[r²SCAN] monoclinic Ca2Sc2AlSe6 (C2/m, no. 12): mean Sc–neighbor distance (6 nearest neighbors) = 2.734 angstrom, mean Al–neighbor distance (6 nearest neighbors) = 2.629 angstrom
[GGA-PBEsol] YScTaNbO8 (P2): mean Sc–neighbor distance (6 nearest neighbors) = 2.143 angstrom, mean Y–neighbor distance (6 nearest neighbors) = 2.252 angstrom